rhombohedral VScC₂ in R3̄m, (101̄0)-oriented surface, 5.3 Å film | PBE | surface energy per unit area: 2.83 J/m2
trigonal ZnCdSeTe in P3m1, (112̄0)-oriented surface, 6.4 Å film | PBE (remark: doubtful: it includes the strain energy of another functional's geometry) | surface energy per unit area: 0.22 J/m2